* tetragonal (P42/nmc) HfO2 with Y on 6.25% of the cation sites and compensating vacancies on 1.56% of the O sites, stress-free, one quasi-random Hf30Y2O63 cell: LDA (remark: the same calculation in r2SCAN+rVV10 missed its lab check) energy above the polar orthorhombic phase (Pca2_1) 25.6 meV per formula unit
* the reactant complex of the gas-phase abstraction AlH(CH3)2 + NH2 → Al(CH3)2 + NH3, doublet: ωB97X-D3(BJ) r(Al–H) of the scissile bond 1.76 Å, Al-H MBO (bond broken on reaction) 0.55, d(N–H) for the bond formed by the reaction 2.03 Å, Mayer bond order of the N–H bond formed in the reaction 0.22